When a defect pair of a calcium-on-aluminum substitution and a lithium-on-aluminum substitution in aluminum nitride (charge 0, spin 1/2, about C1 symmetry, nucleus: Al with 4 N at 1.84 to 1.96 Å, 2.79 Å from the atom with the most spin) is calculated with HSE06 hybrid DFT, the quadrupole coupling eQVzz/h of ²⁷Al is 11.5 MHz, the field-gradient asymmetry η is 0.21, the net spin on the atom (in its Voronoi cell) is 0.004 electrons, the net s spin on the atom (in its PAW sphere) is -0.001 electrons and the net d spin on the atom (in its PAW sphere) is 0.003 electrons.
We ran r2SCAN on HSE06 geometries on a defect pair of a lanthanum-on-aluminum substitution and a zinc-on-aluminum substitution in alpha-alumina (charge 0, spin 1/2, about C1 symmetry, nucleus: Al with 6 O at 1.80 to 1.98 Å, 1.97 Å from the atom with the most spin) (remark: the sign means little, as η is near 1) and found that its quadrupole coupling eQVzz/h of ²⁷Al is 4.01 MHz.